Calculated properties

Q: What does vdW-DF2 give for TiSTe (C2/m)?
A: The E_form is -1.06 eV per atom.

Q: What does hybrid DFT (HSE06) give for MgHgZn2S4 (P3m1) (remark: doubtful: it includes the strain energy of another functional's geometry)?
A: The E_form is -0.92 eV per atom.